First-principles data

We ran HISS on Bi<sub>2</sub>MnMgS<sub>4</sub>Br<sub>2</sub> (C2/m, monoclinic) (remark: not the ground state) and found that its net spin moment is 0.5 μB/atom.